DFT results

formula, space group, system, method, remark, result
Cu2Sn, P4/nmm, "Ga substituting for Sn, 1 in 8", PBEsol, -, ΔE_sub 0.20 eV
Nb2WS6, C2/m, -, HSE06+D3(BJ), -, "near-Fermi-level density of states (DOS, window half-width ≈ 0.4 eV) 0.225 states/eV per atom"
spinel Mg2VO4, -, "vanadium-site Mo (Mo_V), on 1 of 4 sublattice sites", PBEsol, doubtful, highest spin magnetic moment among all atomic sites 0.948 μB
ScRuNiZn, F-43m, -, SevenNet-0 (machine-learned potential), -, bulk modulus B 128 GPa